As1 In4 N3 in P-43m, #215 (+0.75% uniaxial strain along [111]) was studied in PET-MAD-S 1.6 (machine-learned potential), where its strain energy equals 0.484 meV atom⁻¹ and its applied uniaxial stress (σ > 0 for tension) equals 1.110 GPa.
Within r²SCAN+D3(BJ), Ga1 N8 Sc4 Y3 in Pmmm, #47 (remark: without LO-TO splitting) is found to have a highest phonon wavenumber at q = 0 (without LO–TO splitting) of 697 cm⁻¹.
Within PBEsol, Al2GeSiO7 in Cm is found to have a mean atomic volume of 10.5 Å³ per atom.
In5Al2Sb7 in R3m was studied in MACE-MPA-0 (machine-learned potential), where its mean atomic volume equals 34.3 Å³ per atom.
Within PET-MAD-S 1.6 (machine-learned potential), TiHfC2 in P63mc is found to have a single-crystal elastic constant C11 of 217.4 GPa, a single-crystal elastic constant C12 of 235.7 GPa, a single-crystal elastic constant C13 of 88.05 GPa, a single-crystal elastic constant C33 of 272.4 GPa and a single-crystal elastic constant C44 of 94.97 GPa.
Within PBE, Li3CuF6 in R-3 is found to have a density of 3.116 g/cm³, a nearest-neighbor distance averaged over all atoms of 1.933 Å, a unit-cell edge length a of 8.500 Å, a length of lattice vector c of 10.14 Å and a min. NN distance for Cu of 1.924 Å.
Ga4 S1 Se1 Te2 in P3m1, #156 was studied in PBEsol0, where its calculated direct gap Eg,dir equals 1.669 eV.
Within r2SCAN, Ge1 S3 Se1 Sn1 in Ima2, #46 (-1.5% biaxial strain in the (001) plane) is found to have a unit-cell edge length a of 7.428 Å, a unit cell dimension b of 10.05 Å, a length of lattice vector c of 7.103 Å, a density of 4.588 g/cm³, a nearest-neighbor distance averaged over all atoms of 2.466 Å and a d_min(Se–first shell) of 2.541 Å.
Within r2SCAN, Ba4 Hf1 O12 Ti2 Zr1 in Amm2, #38 (-1% biaxial strain in the (100) plane) (remark: doubtful: the result may have an error that comes from the set-up or the analysis) is found to have a conduction-band effective mass of 1.19 m_0.
Cs1 F6 K1 Ni2 in P4/mmm, #123 was studied in PBE+U, where its mean atomic volume equals 14.3 Å³ per atom.
Ru in P63/mmc was studied in vdW-DF-cx (remark: doubtful), where its near-Fermi-level density of states (DOS, window half-width ≈ 0.2 eV) equals 1.053 states/eV per atom.
Within PBE, Al1 Co1 Ir1 Ti1 in Pmmm, #47 (+2% biaxial strain in the (010) plane) is found to have a longest Al–X distance (X = first-shell neighbor) of 2.871 Å and an out-of-plane strain normal to (010) of -1.878 %.